Calculations on a (110) slab of copper iron chromium sulfide (CuFeCr$_4$S$_8$) (F$\bar{4}$3m) (outermost layer a half-occupied layer of Cr$_2$S$_4$, subsurface CuFeCr$_2$S$_4$) with DFT-r2SCAN yield a Cr magnetic moment (topmost sites, within atomic spheres) of 2.60 Bohr magnetons and a Fe magnetic moment (topmost sites, within atomic spheres) of 3.52 Bohr magnetons.
With r²SCAN+U, we obtain for the (001) surface of KBaFeO3 (Cmce) (ending in O over Ba) a Fe magnetic moment (topmost sites, within atomic spheres) of 3.62 Bohr magnetons.
With r²SCAN+U, we obtain for a (011) slab of manganese tantalum oxide (MnTaO$_4$) (P2/c) (outermost layer O, subsurface Mn) a Mn magnetic moment (topmost sites, within atomic spheres) of 3.19 Bohr magnetons.
Calculations on the intermetallic CrAu$_4$(101) surface (I4/m) (outermost layer Au, subsurface Au and Cr) with DFT-r2SCAN yield a Cr magnetic moment (topmost sites, within atomic spheres) of 3.79 Bohr magnetons.
With r²SCAN+rVV10, we obtain for the Eu$_2$PI(10$\bar{1}$4) surface (R$\bar{3}$m) (outermost layer Eu, subsurface PI) a Eu magnetic moment (topmost sites, within atomic spheres) of 6.85 Bohr magnetons.
Calculations on the intermetallic CaNi$_5$(10$\bar{1}$1) surface (P6/mmm) (outermost layer a half-occupied layer of Ni, subsurface Ni and CaNi$_2$) with DFT-r2SCAN yield a Ni magnetic moment (topmost sites, within atomic spheres) of 0.81 Bohr magnetons.
With r²SCAN+U, we obtain for the Na$_2$MnGeO$_4$(010) surface (Pc) (outermost layer NaMnO, subsurface O, O and Ge) a Mn magnetic moment (topmost sites, within atomic spheres) of 3.89 Bohr magnetons.
With DFT-r2SCAN, we obtain for the intermetallic CoNi$_3$(012) surface (Pmmm) (outermost layer CoNi$_3$, subsurface CoNi$_3$) a Ni magnetic moment (topmost sites, within atomic spheres) of 0.83 Bohr magnetons and a Co magnetic moment (topmost sites, within atomic spheres) of 2.03 Bohr magnetons.
With DFT-r2SCAN, we obtain for the tetragonal MnFeAs(100) surface (outermost layer a half-occupied layer of MnFeAs, subsurface MnFeAs) a Mn magnetic moment (topmost sites, within atomic spheres) of 3.84 Bohr magnetons and a Fe magnetic moment (topmost sites, within atomic spheres) of 2.93 Bohr magnetons.
With DFT-r2SCAN, we obtain for a (110) slab of barium iron nitride (BaFeN$_2$) (Cmce) (outermost layer BaN, subsurface N) a Fe magnetic moment (topmost sites, within atomic spheres) of 1.55 Bohr magnetons.
Calculations on the Li$_2$CoGeS$_4$(010) surface (Pc) (outermost layer LiCoS$_2$, subsurface S) with DFT-r2SCAN yield a Co magnetic moment (topmost sites, within atomic spheres) of 2.31 Bohr magnetons.
Calculations on the (111) surface of BaCu2O3 (Cmmm) (ending in O over Cu) with DFT-r2SCAN yield a Cu magnetic moment (topmost sites, within atomic spheres) of 0.36 Bohr magnetons.
Calculations on a (100) slab of ZnNi$_2$O$_3$(O$_2$) (C2/m) (outermost layer Zn, subsurface O) with DFT-r2SCAN yield a Ni magnetic moment (topmost sites, within atomic spheres) of 0.62 Bohr magnetons.
With r²SCAN+rVV10, we obtain for the VPS$_4$(001) surface (C2/m) (outermost layer 2 S, subsurface S) a V magnetic moment (topmost sites, within atomic spheres) of 1.64 Bohr magnetons.
Calculations on the manganese(IV) selenite(010) surface (P2$_1$/c) (outermost layer O, subsurface O, Se, O and Mn) with r²SCAN+U yield a Mn magnetic moment (topmost sites, within atomic spheres) of 2.55 Bohr magnetons.
Calculations on the (001) surface of Gd3Zn11 (Immm) (ending in Gd over 2 Zn) with DFT-r2SCAN yield a Gd magnetic moment (topmost sites, within atomic spheres) of 7.18 Bohr magnetons.